Simulation summary

Task: estimate the r2SCAN+D3(BJ) result for a Ga-on-B substitution (Ga_B) in PtNbB (Cmcm) (on 1 of 10 sublattice sites).
Answer: average DOS within approximately ±0.4 eV of the Fermi level 0.389 states/eV per atom

Q: What does HSE06 give for the LaCsTe₂(11-20) surface (R-3m) (4.7 Å thick film)?
A: The EA is 2.25 eV.

Q: What does PBEsol give for the (10-10) surface of Nb3CN2 (P-62m) (17.8 Å film)?
A: The average DOS within approximately ±0.2 eV of the Fermi level is 0.496 states/eV per atom.

Task: estimate the PBEsol result for a neutral Rh vacancy defect (Vac_Rh) (12-fold site) in Rh₆SrSiAs₃ (P-6m2) (33 atoms per supercell).
Answer: average DOS within approximately ±0.4 eV of the Fermi level 0.451 states/eV per atom

Q: What does HSE06 give for the ordered In₀.₂Ga₀.₈As₀.₈Sb₀.₂(100) surface (Imm2) (6.2 Å thick film)?
A: The ionisation energy is 5.09 eV.

Task: estimate the HSE06 result for a neutral Al-on-Sb antisite defect (Al_Sb) (site 2 of 2) in AlGa₅N₃Sb₃ (Cm) (36 atoms per supercell).
Answer: calculated width of the largest electronic gap close to EF 0.508 eV and calculated energy of the lowest unoccupied state relative to the highest occupied state 0.508 eV

Task: estimate the PBEsol result for the Mn₂PrGe₂(100) surface (I4/mmm) (3.9 Å thick film).
Answer: average distance from each atom to its closest neighbor 2.520 Å, film thickness measured between the outermost atomic centers 2.554 Å and shortest interatomic distance 2.394 Å

Task: estimate the LDA result for the NiFe₂As(100) surface (I4/mmm) (7.0 Å thick film) (remark: doubtful: it includes the strain energy of another functional's geometry).
Answer: specific surface energy 2.17 J/m^2

Task: estimate the LDA result for a Pt-on-Rh substitution (Pt_Rh) (11-fold site) in Rh₆SrSb₃As (P-6m2) (on 1 of 18 sublattice sites) (remark: doubtful: it includes the strain energy of another functional's geometry).
Answer: ΔE_sub 0.35 eV

Q: What does PBEsol give for the ordered Hg₀.₅Zn₀.₅Te(010) surface (Pna2₁) (8.9 Å thick film)?
A: The EA is 3.82 eV.

Task: estimate the HISS result for the PbBa₂F₆(100) surface (Immm) (6.4 Å thick film) (remark: doubtful: it includes the strain energy of another functional's geometry).
Answer: specific surface energy 0.42 J/m^2

Task: estimate the r2SCAN result for a neutral Pt vacancy defect (Vac_Pt) in PdPtBa₄Br₂ (P2/m) (32-atom supercell, elemental reference states).
Answer: defect formation energy 2.09 eV